crystal, symmetry, case, method, remark, result
neutral Al atom interacting with a neutral Tl atom in vacuum, -, "lowest state found, E(AB) − E(A) − E(B)", scalar-relativistic CCSD(T), not checked against measurements, two-body interaction energy at 0.6 Å separation 872.9 eV; two-body interaction energy at 0.7 Å separation 525.5 eV; two-body interaction energy at 0.8 Å separation 332.5 eV; two-body interaction energy at 0.9 Å separation 212.3 eV
Al(CH3)2Cl2* → Al(CH3)Cl2* + CH3* on Al-terminated Al3Ti(110), -, -, optB88-vdW//rev-vdW-DF2, the same calculation in rev-vdW-DF2 missed its lab check, activation barrier relative to the adsorbed reactant 1.04 eV
product complex of the gas-phase ligand exchange Rh(acac)(cod) + Si2H6 → RhH(cod) + CH3C(O)CHC(CH3)OSiH2SiH3, -, "singlet; acac: acetylacetonate, cod: 1,5-cyclooctadiene", ωB97X-D3(BJ), -, r_Si–O (bond formed during the reaction) 1.70 Å; Mayer bond index of the Si-O bond that the reaction creates 0.94
amorphous InGaZnO4 (cooled at 270 K/ps), -, "Ga atom (bonded to 4 O; 3.82 Å from the defect) at interstitial H (charge +1; as a hydroxyl; nearest metals Zn at 2.5 Å, Zn at 2.5 Å, In at 2.7 Å, Ga at 3.0 Å and Ga at 3.0 Å)", r2SCAN, "not checked against measurements; a learned potential made the glass; without the cell's charged background, about 0.2 eV higher per unit of positive charge; with the core hole its sign may differ", "initial-state Ga 1s binding energy relative to the average for gallium in the defect-free film 0.03 eV; ΔEB(Ga 1s, initial state) with respect to the same site in the defect-free cell 0.06 eV"
α-cristobalite SiO2(101) surface with 2.4 OSi(CH3)3 and 2.4 OH groups per nm², -, "O atom (in O3; bonded to 2 O) of reacted O3 (turned into CH3O3 (with CH3 from the slab, on Si)), coverage 0.61 × 10¹⁴ cm⁻²", HSE06 ΔSCF on r2SCAN+rVV10 geometries, "its lab check passed, but had no case like this; one of several forms of this termination; other products may be lower; less sure, as electrons probably drifted into a level that the hole pulls down", O 1s XPS binding energy referred to the vacuum level of the surface before adsorption and calibrated to a single measured peak 539.99 eV; O 1s BE shift from the substrate signal 2.76 eV
Si3N4 on Si(111), -, model's 22 Si atoms bonded to three Si and one N in the Si in a stack, PBEsol on HSE06 geometries, atoms' shifts narrowly missed their lab check; one small model of the interface; the frozen core made Si's shifts 12% too large in test molecules, site-averaged Si 2p XPS binding energy shift from the mean peak position inside the Si (initial-state approximation) 0.36 eV; lowest initial-state Si 2p BE shift with respect to the average line position in the Si interior 0.00 eV; maximum initial-state Si 2p CLS with respect to the Si-interior average 0.85 eV
a-HfO2 slab with 6.7 surface OH per nm², -, "methoxo(methyl)bis(methylcyclopentadienyl)hafnium adsorbed on a full inhibitor layer of acetic acid (bound by AcOH + OH* → C2H3O2* + H2O; 6.7 per nm²), surface cell area 1.19 nm²", transition-state theory on HSE06-D3(BJ)//r2SCAN+rVV10, not checked against measurements; one patch of a glass that a learned potential made; with estimated vibrations, Arrhenius activation energy for molecular desorption (250 °C) 0.82 eV; log10 of the molecular desorption rate constant in s⁻¹ at 150 °C 9.0; log10 of the molecular desorption rate constant in s⁻¹ at 250 °C 10.9; log10 of the molecular desorption rate constant in s⁻¹ at 350 °C 12.1
"rearranged form of bare C54-TiSi2(001), after adsorbing 0.6 H per nm²", -, 1.57 nm² supercell, r2SCAN+rVV10, -, number of severed backbonds in the slab cell 0.0
"AlN(0001) with NH2 on three of every four top Al atoms and NH3 on the fourth, with adsorbed N2O", -, "not dissociated, surface concentration 1.00E14 cm-2", r2SCAN+rVV10, the slab has an unscreened polarization field, "distortion energy of the surface on adsorption 0.00 eV; adsorbate strain energy (distortion/interaction analysis) 0.00 eV; interaction energy (E_int) of the distorted fragments, adsorbate and surface -0.22 eV; nonlocal correlation contribution to the adsorption energy (dispersion) -0.12 eV; ΔE_ZPE on adsorption 0.01 eV; maximum harmonic frequency of the adsorbate 2341 cm⁻¹"
CH3 on N's site in free-standing monolayer h-BN, -, -, r2SCAN+rVV10, the same atoms are lower as another defect; such values missed their lab check, transition level (+2/0) above Ev -1.30 eV; (+2/0) charge transition level relative to the vacuum level -7.34 eV; transition level (0/-2) above Ev 5.31 eV; (0/-2) charge transition level relative to the vacuum level -0.73 eV
the gas-phase reaction Hhfac → hfac + H, -, "Hhfac: hexafluoroacetylacetone (enol), hfac: hexafluoroacetylacetonate", PBE0-D3(BJ), not checked against measurements, "heat of reaction, ΔH, at 298 K 411.4 kJ/mol; entropy of reaction at 298 K and 1 bar 129 J/(mol K)"
HfO2 on Si(110) with an interfacial SiO2 layer, -, "Si atom (bonded to 3 Si at 2.31 to 2.33 Å; 0.0 Å from the defect's centre; 0.6 Å into the Si from the Si/SiO2 interface at the channel's lower face) at a Si dangling bond (backed by three Si, a centre of the Pb family) (charge -1; 0.6 Å into the Si from the Si/SiO2 interface at the channel's lower face) in a stack", PBEsol ΔSCF on HSE06 geometries, atoms' shifts narrowly missed their lab check; one small model of the interface; the frozen core made Si's shifts 12% too large in test molecules, "EB(Si 2p, with defect) − EB(Si 2p, same atom without defect) -1.25 eV; initial-state term of ΔEB(Si 2p) relative to the same atom in the defect-free model -0.92 eV; Si 2p ΔBE, final-state part (with defect minus without, same atom) -0.33 eV"
amorphous In-Ga-Zn oxide (In:Ga:Zn = 1:3:2), -, "O atom (neighbours Ga at 1.88 Å (which has 3 O), Ga at 1.88 Å (4 O), Zn at 1.96 Å (4 O); 2.75 Å from the defect) at an O vacancy (charge +1; the missing O was bonded to 3 In and 1 Ga; nearest metals Ga at 1.8 Å, In at 2.4 Å, In at 2.5 Å, In at 2.6 Å and Zn at 3.0 Å)", HSE06 on r2SCAN geometries, not checked against measurements; a learned potential made the glass; this form is never the stable one in HSE06, ¹⁷O Fermi contact term -72.6 MHz; principal ¹⁷O HFCC (smallest in magnitude) -63.1 MHz; ¹⁷O HFC tensor principal value of intermediate magnitude -63.7 MHz; largest-magnitude principal value of the ¹⁷O hyperfine tensor -90.9 MHz
MeNH2 adsorbed on bare RuAl(110), -, "not dissociated, surface concentration 1.00E14 cm-2", r2SCAN+rVV10, -, net atoms-in-molecules (Bader) charge on the adsorbate 0.11 e; adsorbate-induced work function change -0.95 eV
"process e⁻ + B(OH)3 → B(OH)2⁻ + OH (DEA, gas phase)", -, -, B2GP-PLYP-D3(BJ)//ωB97X-D3(BJ), not checked against measurements, reaction threshold energy from thermochemistry at 0 K 5.83 eV
the Σ13 (431)[-111] symmetric tilt grain boundary in bcc Mo, -, -, RPBE, not checked against measurements, work of separation per unit area 3.90 J m⁻²
amorphous Ga-Zn oxide (Ga:Zn = 1:5), -, "O atom (bonded to 1 Ga and 3 Zn at 1.93 to 2.13 Å), defect-free, quenched sample 2", r2SCAN, such values missed their lab check; a learned potential made the glass, ¹⁷O quadrupolar coupling constant C_Q -3.22 MHz; asymmetry ηQ of the quadrupole coupling tensor 0.50
gaseous IrClBr, -, name: bromochloroiridium, ωB97M-V//ωB97X-D3(BJ), a ground state's spin is unsure, energy change of the cation on relaxation from the neutral geometry -0.02 eV
gaseous MoCl3(PMe3)2, -, name: trichlorobis(trimethylphosphine)molybdenum, binary-encounter-Bethe (BEB) theory on Hartree-Fock orbitals with an ωB97M-V threshold, not checked against measurements; Hartree-Fock's electronic state may differ from DFT's, peak electron-impact total ionization cross section (TICS) 38.1 Å²; electron energy at the ionization cross section maximum 71 eV
amorphous 2:3:1 indium-gallium-zinc oxide, -, "O atom (bonded to 2 Ga and 2 Zn; 2.64 Å from the defect) at interstitial H (charge -1; as H on metal; nearest metals Zn at 1.6 Å, Ga at 1.9 Å, Zn at 2.3 Å, Ga at 2.8 Å and Ga at 3.0 Å)", LAK on r2SCAN geometries, "such values missed their lab check; a learned potential made the glass; usually not the lowest form at this charge; the sign means little, as η is near 1", ¹⁷O quadrupolar coupling constant C_Q -1.46 MHz
clean (111) surface of copper, -, "surface Cu atom (bonded to H and 9 Cu, and to Si of the adsorbate; 0.1 Å above the adsorbate-free surface's top heavy atom; one of 2 alike) beside the adsorbed product of the step SiH4 → SiH3* + H*, coverage 1.14 × 10¹⁴ cm⁻²", PBEsol ΔSCF on r2SCAN+rVV10 geometries, "its lab check passed, but had no case like this; the product may have lower forms", Cu 2p3/2 core-electron binding energy (CEBE) from EF on a scale anchored to one measured line 932.95 eV; Cu 2p3/2 BE shift from the substrate signal 0.14 eV
sinoite (disilicon dinitride oxide), -, arsenic atom occupying a silicon lattice site, r2SCAN with HSE06 band edges, the host's gap may be too narrow; this method missed its lab check, transition level (+1/-1) above Ev 3.63 eV; transition level (+1/-1) below Ec 2.98 eV
the gas-phase oxidative addition RhCl(CO) + SiH2Cl2 → RhH(SiHCl2)Cl(CO), -, -, PBE0-D3(BJ)//ωB97X-D3(BJ), the same calculation in ωB97M-V missed its lab check on activation energies; a lower saddle may exist, "enthalpy of the activated complex at 298 K relative to the separated-reactant asymptote (triplet route, elementary step 2 of 2) 36.2 kJ/mol"
vanadium on W's site in free-standing monolayer WSSe (Janus 2H), -, -, r2SCAN+rVV10+SOC, depends on the cell's size; a carrier spreads over the cell; such values missed their lab check, donor level (+1/0) above Ev -0.32 eV; donor level (+1/0) below Ec 1.90 eV; (+1/0) charge transition level relative to the vacuum level -5.74 eV
polar orthorhombic (Pca21) ZrO2 with In on 6.25% of the cation sites and compensating vacancies on 1.56% of the O sites, -, "(111) film, +2% epitaxial strain, one Zr30In2O63 SQS supercell", LDA, not checked against measurements, "direction-averaged clamped-strain static permittivity 27.3; εzz^S (static, z along the film normal) 26.1; average ion-clamped dielectric constant ε∞ 5.43; clamped static relative permittivity along a (long axis) 22.1; ε22^S (static) 28.7; static k value along the polar c axis at fixed strain 31.0"
hydrogenated amorphous silicon carbide (SiC:H) with 42% H (modelled as Si40C44H60), -, "reaction Si-C + H2O → Si-OH + H-C of one molecule with one Si-C bond, at one 1.9 Å bond picked as typical, with the attacked Si bonded to 4 C, and the leaving C to 2 H and 2 Si at angles of 106°, 108° and 109° to the bond, in the product", r2SCAN+rVV10, the glass is a bond-switching model, Si–C distance for the scissile bond (attacked to departing atom) 3.65 Å; Si···O separation of the attacked centre and the guest molecule's O 1.64 Å; interatomic distance between the reacting molecule's O and the migrating H 2.23 Å; leaving C–transferred H separation 1.09 Å
cubic Ir (iridium), Fm-3m, "freestanding 1.11 nm thick membrane with (111) surface orientation, made, slab of 5 atomic layers, ordered O adlayer (7.8 atoms/nm²) on the top surface", PBEsol + non-self-consistent spin-orbit coupling on rescaled r2SCAN geometries, -, DOS at EF per conductor atom 1.09 states/(eV atom)
gaseous TiF3(PH3), -, name: trifluoro(phosphine)titanium, ωB97M-V//ωB97X-D3(BJ), not checked against measurements, EA (adiabatic) 0.69 eV
polar orthorhombic (Pca21) ZrO2 with Ni on 6.25% of the cation sites and compensating vacancies on 3.12% of the O sites, -, "fully relaxed, one Zr30Ni2O62 SQS, uniform switching through the tetragonal P4_2/nmc structure", r2SCAN, the same calculation in r2SCAN+rVV10 missed its lab check; real films switch at far lower fields, "intrinsic coercive field from the maximum slope of the switching path, forward 6.5 MV/cm; intrinsic coercive field from max. dE/dP along the path, backward switching 6.9 MV/cm"
the aqueous cleavage of the Si-C bond of Si(CH2SiH3)(OH)2-CH2SiH3 (a cluster model of SiC or SiCO) by acid hydrolysis with H3O⁺, -, "3 further explicit waters, etchant at 1 mol/L, direct path with no adduct", DLPNO-CCSD(T)/CBS//B3LYP-D4 plus ωB97M-V/SMD solvation, "this method missed its lab check; no saddle was found, so a constrained structure stands in for it; probably too high, as the hydronium must stay beside the bond", "Gibbs energy of the second transition state relative to the separated reactants (Si-O forms and Si-C breaks, 25 °C) 155.2 kJ/mol"
AlH(CH3)2Br_ads → Al(CH3)2Br_ads + H_ads on aluminum-terminated Al3Ta(110), -, -, harmonic transition-state theory on r2SCAN+rVV10//rev-vdW-DF2, the same calculation in rev-vdW-DF2 missed its lab check on barriers, "decadic logarithm of the forward rate coefficient in s⁻¹ at 200 °C 9.5; decadic logarithm of the forward rate coefficient in s⁻¹ at 300 °C 9.9; decadic logarithm of the forward rate coefficient in s⁻¹ at 400 °C 10.1; 300 °C reverse rate constant per site at unit coverages, log10(k/s⁻¹) 9.7"
gaseous CoCp(C2H4), -, name: (cyclopentadienyl)(ethylene)cobalt, ωB97X-D3(BJ), -, minimum Co–C distance between central atom and ligand 2.000 Å; longest centre–ligand distance r_max(Co–C) 2.301 Å; C2H4-Co-Cp angle 147 degrees